{"formula": "Fe6GeB2 (110) surface", "sg": "C2/m", "xc": "r2SCAN meta-GGA", "work function Φ [eV]": 4.77}
{"formula": "La3SbN2", "sg": "P21/m", "xc": "HSE06 hybrid DFT", "calculated bandgap [eV]": 0.00}
{"formula": "YRu2B2", "sg": "Fddd", "xc": "the RPA on formation and cohesion (on r2SCAN's orbitals)", "cohesive energy E_coh from ACFDT-RPA [eV per atom]": 6.25, "compound formation energy from RPA total energies [eV per atom]": -0.53}
{"formula": "LaRu2Si2", "sg": "I4/mmm", "xc": "r2SCAN meta-GGA", "shear modulus μ [GPa]": 80, "Young's modulus of elasticity [GPa]": 197}